Simulation summary

Pt7Ni (space group No. 225), (001)-plane biaxial strain: +1% / MEAM (force field) / E_strain 2.151 meV atom⁻¹ / mean in-plane stress σ_∥ (positive = tensile) 2.300 GPa
RuAl2 (space group Fddd), +0.75% uniaxial strain along [010] / LAK / E_strain 0.731 meV atom⁻¹ / axial stress under uniaxial loading (tensile positive) 2.261 GPa
NbPtCu4 (space group No. 216), (110)-plane biaxial strain: +1.6% / MACE-MPA-0 (machine-learned potential) / E_strain 6.143 meV atom⁻¹ / mean in-plane stress σ_∥ (positive = tensile) 4.568 GPa
zinc-blende cadmium(II) selenide, uniaxial strain ε = -1.5% along [110] / bond-order (force field) / E_strain 1.293 meV atom⁻¹ / axial stress under uniaxial loading (tensile positive) -0.954 GPa
Mg2ZnN2 (space group No. 139), uniaxial strain ε = +1% along [100] / PBEsol / E_strain 0.829 meV atom⁻¹ / axial stress under uniaxial loading (tensile positive) 2.338 GPa
Fr2AgAsCl6 (space group Fm-3m), -2.4% biaxial strain in the (001) plane / r2SCAN+rVV10 / E_strain 6.874 meV atom⁻¹ / mean in-plane stress σ_∥ (positive = tensile) -1.751 GPa
Te4As3PI4 (space group P3m1), +1.6% uniaxial strain along [1-100] / rVV10 / E_strain 1.232 meV atom⁻¹ / axial stress under uniaxial loading (tensile positive) 0.774 GPa
K2CaH3F (space group Immm), -1% biaxial strain in the (001) plane / PBEsol / E_strain 1.061 meV atom⁻¹ / mean in-plane stress σ_∥ (positive = tensile) -0.751 GPa
face-centered cubic palladium, under uniaxial strain of +3.6% in the [110] direction, other dimensions fixed / GFN1-xTB (tight binding) / E_strain 10.96 meV atom⁻¹ / axial stress under uniaxial loading (tensile positive) 5.632 GPa
Cu2SiS3 (space group No. 36), (001)-plane biaxial strain: -2% / PBEsol / E_strain 7.972 meV atom⁻¹ / mean in-plane stress σ_∥ (positive = tensile) -3.802 GPa
B3 magnesium telluride, uniaxial strain ε = -1% along [110] / AM05 / E_strain 0.376 meV atom⁻¹ / axial stress under uniaxial loading (tensile positive) -0.348 GPa
Rb2GeF4Br2 (space group No. 139), (100)-plane biaxial strain: +1.5% / r2SCAN+rVV10 / E_strain 1.314 meV atom⁻¹ / mean in-plane stress σ_∥ (positive = tensile) 0.565 GPa
CdHg5S2Se4 (space group P1), -0.5% biaxial strain in the (001) plane / PBEsol / E_strain 0.326 meV atom⁻¹ / mean in-plane stress σ_∥ (positive = tensile) -0.385 GPa
In2AlN3 (space group No. 119), (001)-plane biaxial strain: +1.5% / r2SCAN-L / E_strain 3.393 meV atom⁻¹ / mean in-plane stress σ_∥ (positive = tensile) 2.566 GPa
indium(III) phosphate (InPO4) (space group No. 65), applied [010]–[100] shear of +5.4% / PBEsol / E_strain 3.399 meV atom⁻¹ / shear stress σ_s 2.242 GPa
zinc-blende ZnSe (space group No. 216), uniaxial strain ε = +0.5% along [110] / Stillinger-Weber (force field) / E_strain 0.132 meV atom⁻¹ / axial stress under uniaxial loading (tensile positive) 0.360 GPa
InGaPSb (space group Pmm2), +3% uniaxial strain along [100], other dimensions held / PBEsol / E_strain 7.167 meV atom⁻¹ / axial stress under uniaxial loading (tensile positive) 2.689 GPa
zinc-blende ZnTe, applied [110]–[001] shear of +0.75% / bond-order (force field) / E_strain 0.128 meV atom⁻¹ / shear stress σ_s 0.185 GPa
cadmium carbodiimide (CdCN2) (space group No. 166), (0001)-plane biaxial strain: +0.5% / PET-MAD-S 1.6 (machine-learned potential) / E_strain 0.259 meV atom⁻¹ / mean in-plane stress σ_∥ (positive = tensile) 0.625 GPa
rhombohedral molybdenum(IV) sulfide, uniaxial strain ε = +1% along [0001] / GFN1-xTB (tight binding) (remark: doubtful: it relaxed to a cell whose proportions differ from the given one's by over 8%) / E_strain 0.382 meV atom⁻¹ / axial stress under uniaxial loading (tensile positive) 0.658 GPa
Be3MgSeTe3 (space group No. 160), uniaxial strain ε = -2.4% along [0001] / r2SCAN / E_strain 4.996 meV atom⁻¹ / axial stress under uniaxial loading (tensile positive) -2.808 GPa
SrCaS2 (space group No. 123), (001)-plane biaxial strain: +1.5% / r2SCAN / E_strain 4.494 meV atom⁻¹ / mean in-plane stress σ_∥ (positive = tensile) 1.922 GPa
AgCuAsO4 (space group No. 82), applied [100]–[001] shear of +4.5% / SevenNet-0 (machine-learned potential) / E_strain 1.415 meV atom⁻¹ / shear stress σ_s 0.692 GPa
rhombohedral potassium niobium oxide (space group No. 160), (11-20) in-plane biaxial strain of +2%, no out-of-plane cell relaxation / PET-OMat-S (machine-learned potential) / E_strain 6.985 meV atom⁻¹ / mean in-plane stress σ_∥ (positive = tensile) 3.814 GPa